Formula; Space group; System; Functional; Density of states within about 0.4 eV of the Fermi level [states/eV per atom]
Sc2CoAl4Ge2; I4/mmm; copper on the germanium site, 1 out of 8; LDA; 0.376